DFT results

KAuTe (space group P6$_{3}$/mmc) | r2SCAN+rVV10 | states at the Fermi level per eV per atom of its element (Au 5d): 0.015 | states at the Fermi level per eV per atom of its element (Te 5s): 0.00 | states at the Fermi level per eV per atom of its element (Te 5p): 0.038
RbBa2TeO6 (space group P21/c) | r2SCAN meta-GGA | magnetisation: 0.066 T | spin polarisation at Fermi level: -100 %
Rb2Sb4O11 (space group C2/m) | r2SCAN shifted to the HSE06 gap | onset of direct absorption at 1 per μm: 4.40 eV | calculated onset above band gap: 0.54 eV | onset of direct absorption at 10 per μm: 5.10 eV | direct absorption at 589 nm: 0.00 per μm | efficiency of an ideal solar cell 0.5 μm thick by direct absorption: 0.0 %
Rb$_{2}$Sn$_{2}$BiP (space group P3m1) | HSE06 hybrid DFT | calculated least direct gap: 0.06 eV | calculated band gap with spin-orbit coupling: 0.05 eV | calculated least direct gap with spin-orbit coupling: 0.07 eV
La$_{2}$Rh$_{9}$B$_{6}$ (space group P6/mmm) | r2SCAN meta-GGA | absorption of a small sphere in water (400 to 700 nm): 16 μm²/μm³ | absorption of a small sphere in water (700 to 1350 nm): 5.9 μm²/μm³
ZnAl2Cl8 (space group C2/m) | r2SCAN+rVV10 | volume: 25 Å³ per atom
Ir$_{2}$Ge$_{5}$ (space group C2/c) | r2SCAN meta-GGA | wavelength (dip in reflectance): 570 nm | reflectance (dip in reflectance): 44 %
C$_{8}$H$_{20}$ClCrNO$_{3}$ (space group C2) | r2SCAN+rVV10 | electrons per atom (filled shells, N 2p): 3.0 | band centre from the valence band top (filled shells, N 2p): -5.74 eV | electrons per atom (filled shells, H 1s): 0.7 | band centre from the valence band top (filled shells, H 1s): -4.06 eV | electrons per atom (filled shells, Cr 3d): 4.0 | band centre from the valence band top (filled shells, Cr 3d): -3.07 eV